Computed values

compound; symmetry; method; remark; min. optical phonon freq. at Γ (imag. as negative) [cm⁻¹]
ordered Sn3Al0.5Ga0.5N; Amm2; SevenNet-0 (machine-learned potential); doubtful: it relaxed to a cell whose proportions differ from the given one's by over 8%; -218.6
HgAsP; R3m; SevenNet-0 (machine-learned potential); doubtful: it relaxed to a cell whose proportions differ from the given one's by over 8%; 10.03
wurtzite indium nitride; P63mc; DFT-LDA; -; 84.98
V6NiSn; Pm-3; SevenNet-l3i5 (machine-learned potential); -; 128.1
Al3NbO7; Pnma; MACE-MPA-0+D3(BJ) (machine-learned potential); -; -47.14
Ca2ScBiO6; Fm-3m; SevenNet-0 (machine-learned potential); -; -226.3
IrIn4; Im-3m; PET-OMat-S (machine-learned potential); -; -41.41
NaLaTl2I6; R3; optPBE-vdW; -; 24.44
HgIn4As4Te; R3m; MACE-MPA-0+D3(BJ) (machine-learned potential); -; 14.82
Sc2TaC2; C2/c; hybrid DFT (HSE06); -; 146.6
CrCu3Te4; P-43m; MACE-MPA-0 (machine-learned potential); -; 54.99
CoPt5; P4/mmm; MACE-MPA-0 (machine-learned potential); -; 53.87
NbFe4Co; F-43m; DFT (r2SCAN); doubtful; -169.7
CsHfCl3; P63/mmc; DFT-LDA; -; 44.57
TiPd5Si; P4/mmm; hybrid DFT (HSE06); -; 101.6
Nb3Co2PdSi3; P3m1; SevenNet-l3i5 (machine-learned potential); -; 79.14